{"formula": "ordered Mg0.375Cd0.625Se", "sg": "Pm", "xc": "B1WC", "calculated widest DOS gap near the Fermi level E_F [eV]": 2.176, "calculated gap between the highest occupied and lowest unoccupied levels [eV]": 2.176}
{"formula": "Pb2Ti3O8", "sg": "C2/m", "xc": "r2SCAN", "calculated minimum vertical band gap [eV]": 2.154}